Calculated properties

## CdCu3O4 in R3m
PET-OMat-S (machine-learned potential) results
lowest optical phonon at the zone centre (negative if imaginary): 31.77 cm⁻¹